Calculated properties

formula & space group & case & theory & mean lateral strain ε$_{lat}$ [%] \\
\hline
C40 VSi2 & P6422 & -4.5% uniaxial strain along [11-20] & GGA-PBE & 0.704 \\